Relaxed structures from a DFT study of N on O's site near the interface of SiO2 on Si3N4

They can include metastable forms and reference structures, such as a clean host or a free molecule. Learned potentials proposed many of the starting structures, and made any amorphous part.

A periodic cell (H22N163O149Si194, charge +1), relaxed in HSE06:
528
Lattice="11.3 11.3 0 -11.3 11.3 0 0.0291 0.0511 25.4063" pbc="T T T"
Si 0.958 8.115 0.117
O 8.48 8.978 0.065
O -5.034 10.143 0.122
Si -4.492 8.619 0.236
O 6.304 10.202 0.16
Si 6.945 8.717 0.281
Si -8.093 9.706 0.302
Si 3.216 9.811 0.337
O -2.302 5.948 0.368
N 1.801 6.701 0.423
O -0.904 10.631 0.355
O 10.583 10.622 0.352
O -2.306 17.201 0.35
N 1.794 17.751 0.356
N -0.577 19.167 0.417
N -0.643 7.942 0.479
O 4.839 5.875 0.551
Si -1.688 2.171 0.661
Si -1.702 13.583 0.695
O -0.191 2.774 0.822
N -7.103 8.359 0.816
N 4.186 8.45 0.842
O 4.994 17.214 0.791
N 1.635 9.443 0.888
O -0.247 14.268 0.945
N 1.676 20.538 0.881
Si 3.259 3.866 1.04
Si -5.272 16.113 0.954
Si 1.138 1.826 1.052
N -7.554 11.132 1.071
N 3.788 11.21 1.108
Si 1.122 13.344 1.075
Si 6.124 16.1 1.095
N -3.051 14.438 1.234
N -2.949 3.085 1.317
Si -5.824 10.922 1.259
Si 5.517 10.967 1.309
Si -1.318 6.634 1.44
N -6.375 14.829 1.442
Si 3.465 15.13 1.355
Si -1.303 17.922 1.391
N -5.098 12.38 1.521
O 2.506 2.518 1.553
N 6.273 12.385 1.648
O 2.529 13.844 1.7
N -4.68 7.973 1.835
N 6.593 7.995 1.815
N 9.235 12.12 1.838
N 5.08 14.832 1.754
Si 10.603 11.101 1.938
Si -0.751 11.183 1.92
N -2.104 12.231 1.861
N -0.091 5.533 1.979
Si 1.518 6.179 1.981
Si -3.613 12.956 2.028
N -0.114 16.82 1.993
Si 1.512 17.431 1.979
Si 7.787 12.911 2.117
N 2.7 4.977 2.221
N 0.629 12.208 2.227
N 0.661 0.831 2.307
N -4.315 16.614 2.337
N -4.173 5.29 2.423
Si -6.273 8.433 2.384
Si 5.032 8.491 2.404
N 2.694 16.26 2.357
Si 1.277 9.278 2.617
Si -5.913 13.523 2.555
Si 1.297 20.48 2.579
Si -3.353 15.245 2.735
Si -3.239 3.91 2.805
N -6.107 10.082 2.787
N 5.212 10.12 2.826
Si 5.527 13.495 2.757
N -2.158 7.123 2.914
N -0.354 9.818 2.868
Si -7.573 11.028 2.861
Si 3.76 11.08 2.91
Si -3.953 18.22 2.924
N -2.197 18.39 2.867
H -1.041 20.297 2.936
N -0.338 21.024 2.87
Si -3.917 6.93 2.96
H -1.051 9.095 3.006
N 1.454 7.604 3.07
N 1.468 18.836 3.084
N -4.376 13.939 3.306
Si -0.301 4.631 3.449
N 7.091 13.88 3.433
Si -0.371 15.924 3.435
H 3.579 6.981 3.468
N -8.929 10.181 3.511
N 2.386 10.234 3.523
N -7.058 12.609 3.54
H 3.568 18.266 3.487
N 0.899 3.433 3.69
N -1.79 3.872 3.745
Si 2.416 4.244 3.749
N -6.906 7.504 3.693
N 4.385 7.543 3.686
N 4.306 12.608 3.658
N 0.83 14.74 3.748
N -1.884 15.167 3.678
Si 0.677 13.013 3.843
Si 0.699 1.709 3.86
Si 2.34 15.548 3.868
H -1.582 1.922 4.139
H -1.613 13.152 4.084
N -0.849 1.323 4.482
Si -1.649 6.716 4.547
N -0.864 12.589 4.453
Si -1.686 18.022 4.511
N 2.425 5.679 4.637
N -0.133 6.009 4.628
N -4.491 7.379 4.579
N 6.795 7.387 4.551
N -0.181 17.304 4.624
Si 1.346 6.93 4.71
N 2.379 16.974 4.745
Si 1.308 18.221 4.733
N 3.445 3.54 4.922
N -9.344 12.452 4.914
N 1.94 12.465 4.909
N 3.395 14.84 5.01
N -2.87 5.56 5.109
Si -9.42 10.725 5.098
Si 1.885 10.744 5.121
Si -7.776 13.175 5.062
Si 3.505 13.184 5.126
N -2.91 16.861 5.08
Si -6.074 7.209 5.162
Si 5.222 7.224 5.153
H -3.98 13.786 5.179
H 7.413 13.786 5.216
Si -2.325 15.317 5.41
Si -2.266 4.033 5.466
N 0.318 10.416 5.67
N 0.31 21.73 5.669
N -2.045 7.777 5.849
Si -1.035 11.606 5.781
Si 10.266 11.623 5.794
N -2.068 19.085 5.823
Si 3.29 4.994 5.898
Si -3.529 6.852 5.92
N -3.294 14.006 5.907
Si -3.546 18.157 5.9
N 4.843 5.681 5.995
N 8.064 14.027 5.97
Si 3.286 16.303 5.969
N 4.851 16.967 6.016
N 1.87 7.688 6.192
N -8.244 10.143 6.232
N 3.064 10.15 6.242
N 1.832 19.003 6.216
N -2.392 10.674 6.267
N 8.906 10.687 6.274
H -0.498 16.281 6.315
H -0.44 5.007 6.382
H -5.764 10.669 6.398
H 5.547 10.681 6.413
N 5.058 8.289 6.546
N -6.253 8.276 6.552
N -7.123 12.841 6.641
N -1.168 15.579 6.604
N -1.127 4.32 6.662
N 4.166 12.84 6.689
Si -7.963 8.527 6.796
Si 3.352 8.529 6.795
Si -2.02 9.082 6.897
Si -7.032 11.138 6.949
Si -2.021 20.385 6.883
Si 4.279 11.138 6.972
N -0.587 0.849 7.334
N 2.265 5.157 7.316
N -0.582 12.148 7.314
N -4.313 6.555 7.39
Si 0.339 10.639 7.381
N 2.268 16.478 7.38
Si -5.532 16.576 7.41
Si 5.779 16.572 7.428
N -4.322 17.859 7.375
Si 0.34 21.939 7.379
Si -3.851 13.786 7.519
Si 7.464 13.795 7.559
N -5.251 14.85 7.622
N 6.055 14.845 7.649
Si 1.835 6.78 7.722
N -3.622 9.159 7.73
N 7.685 9.162 7.734
Si -3.338 10.894 7.736
Si 1.814 18.099 7.746
Si -4.99 8.135 7.847
Si 6.318 8.14 7.847
Si 7.973 10.898 7.753
N -0.551 9.28 7.943
N -4.521 12.168 7.893
N 6.789 12.174 7.918
N -0.554 20.579 7.94
N -9.679 11.508 8.133
N 1.62 11.509 8.134
Si -6.63 13.846 8.059
Si 4.668 13.853 8.092
Si -1.05 3.796 8.249
N 0.572 14.461 8.239
Si -1.064 15.09 8.205
N 0.582 3.156 8.265
N 3.165 7.681 8.312
N 3.153 18.996 8.323
Si 0.526 1.493 8.417
Si 0.523 12.798 8.402
N -2.376 2.718 8.512
N -2.389 14.006 8.468
Si 1.959 4.063 8.599
Si 1.942 15.364 8.627
N 4.209 10.846 8.695
N -7.097 10.853 8.677
N 4.89 5.543 8.833
N 4.891 16.844 8.843
N 0.585 6.943 8.915
N -8.039 14.382 8.853
N 3.252 14.388 8.878
N 0.573 18.255 8.943
N -2.438 11.165 9.171
N 8.87 11.164 9.191
Si -5.648 11.671 9.218
Si 5.656 11.675 9.237
Si 0.242 8.595 9.285
Si 0.229 19.909 9.297
Si 4.298 7.017 9.435
Si -8.715 10.973 9.422
Si 2.585 10.97 9.423
Si 4.286 18.317 9.435
N -5.693 8.147 9.457
N 5.615 8.15 9.458
N -1.076 4.862 9.589
Si -1.904 12.761 9.561
Si 9.407 12.758 9.584
N -1.089 16.152 9.553
H -6.033 16.278 9.584
H 5.266 16.29 9.603
N -6.209 13.164 9.682
N 5.082 13.161 9.706
N 1.692 9.542 9.848
N 1.683 20.853 9.857
N -0.213 1.27 9.976
N -0.221 12.571 9.956
N 1.728 4.843 10.131
H -1.964 16.186 10.055
H -1.903 4.805 10.164
Si 0.257 5.74 10.187
N 1.689 16.122 10.161
Si 0.23 17.035 10.192
N -4.844 10.652 10.283
N 6.462 10.654 10.298
Si -7.737 13.599 10.394
Si 3.551 13.597 10.412
Si -3.258 11.184 10.663
Si 8.048 11.185 10.682
N -8.893 12.298 10.654
N 2.397 12.292 10.657
Si -5.431 9.138 10.835
Si 5.874 9.14 10.843
N -0.389 8.669 10.875
N -0.399 19.99 10.889
N 3.874 6.494 11.028
H -2.495 7.026 11.026
N -2.863 12.88 10.961
N 8.443 12.88 10.982
N 3.852 17.788 11.025
H -2.503 18.348 11.023
Si 2.937 5.022 11.331
Si 2.913 16.318 11.344
Si 0.653 0.862 11.375
Si 1.177 9.203 11.449
Si 0.644 12.154 11.357
Si 1.173 20.514 11.458
N -7.625 14.775 11.691
N 3.658 14.774 11.706
N -0.12 6.246 11.825
Si -1.321 7.526 11.752
N -0.141 17.553 11.828
Si -1.331 18.842 11.759
O -4.241 8.743 11.902
O 7.061 8.748 11.914
N -6.821 9.162 11.908
N 4.485 9.166 11.917
N -2.59 10.759 12.211
N 8.711 10.763 12.232
Si -7.536 7.631 12.31
Si 3.773 7.634 12.315
N -10.342 10.679 12.271
N 0.951 10.668 12.257
N 2.045 8.011 12.389
N 2.036 19.314 12.389
Si -2.216 12.472 12.471
Si 9.088 12.475 12.493
N -0.507 1.596 12.607
N -0.51 12.887 12.581
O 2.239 5.41 12.759
O 2.223 16.716 12.772
Si 1.162 6.609 12.92
O -5.697 16.036 12.932
O 5.604 16.03 12.929
Si 1.146 17.918 12.923
Si -3.844 9.928 12.986
Si 7.452 9.935 13.001
N -5.195 11.05 13.023
N 6.101 11.056 13.036
Si -6.77 14.827 13.241
Si 4.526 14.827 13.246
N -1.682 8.156 13.301
Si -6.671 10.231 13.307
Si 4.629 10.232 13.321
N -1.69 19.466 13.311
H -1.114 8.972 13.501
O -8.017 11.113 13.508
O 3.272 11.099 13.513
H -1.122 20.282 13.509
O -5.887 13.531 13.572
O 5.408 13.532 13.581
N -6.637 7.047 13.743
O -3.254 12.94 13.652
O 8.045 12.946 13.669
N 4.663 7.053 13.753
Si -9.578 10.745 13.789
Si 1.708 10.731 13.778
Si -5.287 5.954 13.906
O -3.838 6.74 13.882
Si -4.782 12.439 13.939
Si -5.286 17.259 13.91
O -3.841 18.052 13.889
Si 6.517 12.445 13.952
Si 0.12 13.168 14.121
Si 0.121 1.878 14.151
O 1.167 3.097 14.243
O 1.181 14.373 14.2
O 0.851 6.871 14.503
Si -2.873 7.924 14.506
O 0.84 18.19 14.504
Si -2.879 19.236 14.516
O 3.6 3.719 14.601
N -3.706 9.429 14.636
O -10.339 11.875 14.616
O 0.942 11.859 14.603
O 3.597 15.023 14.606
O 1.507 9.418 14.668
N 7.585 9.44 14.651
O 1.529 20.729 14.673
N -6.429 9.54 14.89
N 4.871 9.546 14.91
O -1.04 2.113 15.231
Si -6.767 7.913 15.233
Si 4.533 7.918 15.246
O -1.044 13.419 15.19
O -5.099 5.156 15.317
O -5.097 16.462 15.318
Si 2.262 3.284 15.436
Si 1.54 8.014 15.444
Si 2.249 14.574 15.415
Si 1.545 19.322 15.448
O -4.887 11.824 15.453
O 6.411 11.835 15.467
Si -4.988 10.185 15.612
Si 6.311 10.196 15.636
O 3.06 7.635 15.824
O 3.064 18.927 15.816
O -2.15 7.717 15.937
O -2.167 19.047 15.951
O 2.439 13.158 16.242
O -5.65 7.396 16.319
O 5.636 7.392 16.341
O -8.845 13.169 16.26
O 1.581 4.363 16.495
O 1.538 15.646 16.455
Si -4.955 5.966 16.703
Si -4.955 17.264 16.709
Si -1.012 1.963 16.831
Si -1.034 13.25 16.787
O -0.785 17.081 16.842
O -0.747 5.781 16.899
O 0.838 8.227 16.878
O 0.846 19.541 16.88
Si -1.979 6.768 17.23
O -5.098 9.957 17.226
O -2.509 12.782 17.174
O 8.815 12.817 17.246
Si -1.987 18.084 17.231
O 0.14 0.947 17.299
O -3.458 6.085 17.319
O 6.212 9.986 17.256
O 0.119 12.237 17.267
O -3.464 17.398 17.329
Si 0.266 4.646 17.444
Si -9.555 12.185 17.393
Si 1.724 12.175 17.369
Si 0.217 15.94 17.392
O -9.286 10.562 17.506
O 2.002 10.55 17.499
O -0.714 14.638 17.507
O -0.665 3.347 17.551
O -5.792 16.401 17.747
O 5.486 16.438 17.752
Si 1.259 9.221 18.096
Si 1.259 20.536 18.104
O -6.553 14.091 18.439
O 4.706 14.093 18.39
Si -5.424 10.748 18.606
Si 5.898 10.789 18.635
Si -3.278 13.049 18.555
Si 8.016 13.122 18.601
O -3.955 14.52 18.581
O 7.301 14.571 18.563
O -1.638 7.504 18.651
O -6.873 11.446 18.742
O -4.422 11.975 18.735
O 2.299 12.846 18.729
O -8.975 12.866 18.749
Si -5.417 15.202 18.746
Si 5.824 15.214 18.73
O -1.633 18.812 18.65
O -0.146 9.653 18.783
O 4.434 11.462 18.76
O 6.896 12.018 18.773
O -0.157 20.975 18.761
O 0.6 16.344 18.894
O 0.67 5.033 18.957
Si 3.86 12.932 19.135
O 2.154 8.339 19.171
Si -7.411 12.92 19.154
O 2.132 19.67 19.19
Si -1.303 8.816 19.549
Si -1.289 20.127 19.549
O -2.207 12.753 19.724
O -2.704 9.569 19.792
O 8.617 9.602 19.783
O 9.058 12.939 19.815
O -5.236 9.804 19.918
O 6.098 9.881 19.971
O 3.93 6.529 20.248
O 5.769 15.898 20.185
O -5.408 15.954 20.174
O 3.85 17.812 20.195
Si 2.592 7.429 20.448
Si 0.748 16.235 20.492
Si 2.527 18.726 20.465
Si 0.852 4.914 20.552
O -7.308 13.334 20.708
O 3.933 13.377 20.685
O 1.847 15.075 20.736
O 1.949 3.765 20.82
Si -3.916 9.813 20.857
Si 7.446 9.888 20.876
O 1.327 17.704 20.907
O 1.431 6.397 20.979
Si 4.957 5.577 21.106
O -0.699 8.692 21.074
Si 4.851 16.877 21.08
O -0.683 19.983 21.065
Si -2.318 12.256 21.255
Si 9.107 12.3 21.294
O -0.639 15.814 21.281
O -0.502 4.528 21.398
O -3.618 11.291 21.509
O 10.354 11.306 21.522
O 7.786 11.35 21.549
Si 3.142 14.51 21.518
Si -8.057 14.468 21.579
O 2.921 8.459 21.688
O -1.053 11.317 21.652
O 2.912 19.687 21.722
O 4.158 4.454 21.963
O -5.51 6.511 21.978
O 5.851 6.538 22.034
O -4.017 8.679 22.011
O 7.323 8.742 22.018
O -2.328 13.672 22.041
O 4.008 15.806 21.964
Si -0.41 21.208 22.121
O -1.976 2.316 22.214
Si -0.486 9.901 22.15
O -10.133 10.203 22.345
O 1.095 10.156 22.444
Si -1.253 14.828 22.45
Si -1.034 3.57 22.631
O 2.662 13.732 22.828
Si -4.497 7.376 22.875
Si 6.889 7.437 22.883
Si 2.26 9.192 22.934
O -8.495 13.619 22.868
O -0.014 13.961 22.998
Si 2.22 20.444 22.957
O 0.305 3.023 23.33
O -3.222 6.453 23.285
O -3.134 17.819 23.266
O -1.112 9.393 23.543
O -1.137 20.8 23.509
Si 1.404 14.221 23.685
O -1.977 15.613 23.673
O -1.911 4.345 23.754
O 2.266 4.95 23.848
O 1.429 7.926 23.815
O 1.451 15.895 23.755
O 1.282 19.41 23.79
O 3.793 7.045 23.906
Si 1.709 2.623 23.982
O 3.662 17.818 24.014
O -8.063 9.775 24.059
O 3.177 9.851 24.083
Si 2.357 6.485 24.293
N -5.214 7.765 24.383
N 6.249 7.858 24.429
Si -2.954 16.671 24.408
Si -2.963 5.354 24.457
Si 2.532 16.779 24.594
H -1.77 13.113 24.741
H 9.409 13.052 24.705
N 2.373 3.968 24.92
O 1.48 13.181 24.927
O -4.401 16.114 24.937
O -4.361 4.739 25.045
O -9.787 12.654 24.96
Si -6.614 7.149 25.135
Si 4.813 7.333 25.146
Si -1.428 9.316 25.117
Si -1.275 20.618 25.105
O 3.344 15.518 25.209
O -2.928 8.887 25.298
Si 1.081 19.265 25.381
